When TaTiCo10 [Pmmm] is calculated with SevenNet-0 (machine-learned potential), the bulk elastic modulus is 180 GPa.

We ran PET-OMat-S (machine-learned potential) on Ni4InSn2Sb [Pmm2] and found that its bulk elastic modulus is 105 GPa.